compound & space group & system & functional & remark & distance from P to N (the 2 nearest N) [Å] & stretching force constant between P and N (the 2 nearest N) [eV/Å²] & distance from P to N (the 3rd nearest N) [Å] & stretching force constant between P and N (the 3rd nearest N) [eV/Å²] & distance from P to N (the 4th nearest N) [Å] & stretching force constant between P and N (the 4th nearest N) [eV/Å²] \\
\hline
wurtzite AlN & P63mc & P_i, in the q = +5 charge state & r2SCAN & its structure depends on the supercell's size & 1.65 & 18.2 & 1.66 & 17.1 & 1.69 & 14.9 \\